Simulation summary

DFT-PBEsol predicts that a (11-20) slab of Cs2KI3 (around 10 Å thick, {110} surface in the parent cubic setting, substitutional Rb on the outermost Cs sites) has a mean distance to the nearest neighbour of 3.520 Å, a height between the outermost atoms of 8.014 Å and a distance from a replaced site to the nearest atom of the rest of the film of 3.554 Å.
DFT-r2SCAN predicts that the (10-10) surface of Sc4RhCu2Ga (R-3m) (6.6 Å film) has a mean distance to the nearest neighbour of 2.663 Å, a distance between the film's outermost nuclei of 5.354 Å and a shortest distance between two atoms of 2.512 Å.
DFT-PBEsol gives a (11-20) slab of Y3C (thickness ≈ 7 Å, Lu substituted for the outermost Y) a mean distance to the nearest neighbour of 2.517 Å, a height between the outermost atoms of 5.218 Å and a distance from a replaced site to the nearest atom of the rest of the film of 2.224 Å.
DFT-r2SCAN predicts that rhombohedral ordered Ba0.5Sr0.25Ca0.25(11-20) (R3m) (film 6.2 angstroms in thickness) has a mean distance to the nearest neighbour of 4.130 Å, a distance between the film's outermost nuclei of 4.680 Å and a shortest distance between two atoms of 3.794 Å.
DFT-PBEsol gives a (110) slab of Hf3RhCu2 (around 9 Å thick, {110} surface in the parent cubic setting, substitutional Au on the outermost Cu sites) a mean distance to the nearest neighbour of 2.731 Å, a height between the outermost atoms of 7.230 Å and a distance from a replaced site to the nearest atom of the rest of the film of 2.751 Å.
DFT-r2SCAN gives orthorhombic Ni5Si(010) (Pmmn) (film 10.9 angstroms in thickness) a mean distance to the nearest neighbour of 2.383 Å, a distance between the film's outermost nuclei of 9.610 Å and a shortest distance between two atoms of 2.331 Å.
DFT-r2SCAN gives cubic Nb3V(110) (Fm-3m) (film 6.8 angstroms in thickness) a mean distance to the nearest neighbour of 2.732 Å, a distance between the film's outermost nuclei of 4.507 Å and a shortest distance between two atoms of 2.662 Å.
DFT-r2SCAN predicts that rhombohedral Sc4Ir3(0001) (R-3m) (film 7.3 angstroms in thickness) has a mean distance to the nearest neighbour of 2.720 Å, a distance between the film's outermost nuclei of 5.423 Å and a shortest distance between two atoms of 2.711 Å.
DFT-r2SCAN predicts that tetragonal Pt3Cu(110) (P4/mmm) (film 7.7 angstroms in thickness) has a mean distance to the nearest neighbour of 2.638 Å, a distance between the film's outermost nuclei of 5.728 Å and a shortest distance between two atoms of 2.604 Å.
DFT-HSE06 gives orthorhombic ordered Cd0.5Zn0.5O(010) (Pna2_1) (film 6.9 angstroms in thickness) a mean distance to the nearest neighbour of 1.963 Å, a distance between the film's outermost nuclei of 5.395 Å and a shortest distance between two atoms of 1.863 Å.
DFT-r2SCAN gives the (10-10) surface of ZrCu2Ga (P63/mmc) (7.2 Å film) a mean distance to the nearest neighbour of 2.510 Å, a distance between the film's outermost nuclei of 5.788 Å and a shortest distance between two atoms of 2.406 Å.
DFT-PBEsol gives a (110) film of ZrTiO4 (about 7 Å thick ({100} on the underlying tetragonal axes), with Se for the outermost O) a mean distance to the nearest neighbour of 2.070 Å, a height between the outermost atoms of 8.025 Å and a distance from a replaced site to the nearest atom of the rest of the film of 2.443 Å.
DFT-PBEsol predicts that a (010) slab of FeCo5 (thickness ≈ 10 Å, Ni substituted for the outermost Co) has a mean distance to the nearest neighbour of 2.408 Å, a height between the outermost atoms of 8.634 Å and a distance from a replaced site to the nearest atom of the rest of the film of 2.408 Å.
DFT-r2SCAN gives hexagonal ordered SrAuP0.5As0.5(11-20) (P-6m2) (film 4.4 angstroms in thickness) a mean distance to the nearest neighbour of 2.639 Å, a distance between the film's outermost nuclei of 2.501 Å and a shortest distance between two atoms of 2.405 Å.
DFT-PBEsol gives monoclinic La6C2N(010) (C2/m) (film 5.5 angstroms in thickness) a mean distance to the nearest neighbour of 2.367 Å, a distance between the film's outermost nuclei of 3.797 Å and a shortest distance between two atoms of 2.282 Å.
DFT-r2SCAN predicts that the (10-10) surface of MnNiSe2 (P-3m1) (9.4 Å film) has a mean distance to the nearest neighbour of 2.549 Å, a distance between the film's outermost nuclei of 8.841 Å and a shortest distance between two atoms of 2.495 Å.
DFT-r2SCAN predicts that monoclinic Rh4Co(001) (C2/m) (film 11.2 angstroms in thickness) has a mean distance to the nearest neighbour of 2.561 Å, a distance between the film's outermost nuclei of 9.787 Å and a shortest distance between two atoms of 2.515 Å.
DFT-r2SCAN predicts that the (001) surface of Ta6Nb5 (C2/m) (12.4 Å film) has a mean distance to the nearest neighbour of 2.729 Å, a distance between the film's outermost nuclei of 11.11 Å and a shortest distance between two atoms of 2.554 Å.
DFT-r2SCAN gives the (100) surface of Ti4Ta4W3 (C2/m) (14.4 Å film) a mean distance to the nearest neighbour of 2.688 Å, a distance between the film's outermost nuclei of 12.80 Å and a shortest distance between two atoms of 2.582 Å.
DFT-PBEsol predicts that a (010) slab of LiFePb2O6 (thickness t ≈ 8 Å (ordered-cell indices), Zr substitution at the outermost Pb sites) has a mean distance to the nearest neighbour of 1.887 Å, a height between the outermost atoms of 6.563 Å and a distance from a replaced site to the nearest atom of the rest of the film of 1.945 Å.
DFT-PBEsol gives cubic VIrCoAl(110) (F-43m) (film 6.2 angstroms in thickness) a mean distance to the nearest neighbour of 2.457 Å, a distance between the film's outermost nuclei of 4.525 Å and a shortest distance between two atoms of 2.365 Å.
DFT-r2SCAN gives tetragonal IrCoPtAl(110) (P4mm) (film 5.9 angstroms in thickness) a mean distance to the nearest neighbour of 2.529 Å, a distance between the film's outermost nuclei of 4.368 Å and a shortest distance between two atoms of 2.477 Å.
DFT-PBEsol predicts that the (001) surface of CeSb (Fm-3m) (6.3 Å film) has a mean distance to the nearest neighbour of 3.135 Å, a distance between the film's outermost nuclei of 3.394 Å and a shortest distance between two atoms of 3.135 Å.
DFT-PBEsol predicts that a (100) slab of CrCo5 (around 7 Å thick, {110} surface in the parent cubic setting, substitutional Fe on the outermost Co sites) (remark: doubtful) has a mean distance to the nearest neighbour of 2.396 Å, a height between the outermost atoms of 6.084 Å and a distance from a replaced site to the nearest atom of the rest of the film of 2.401 Å.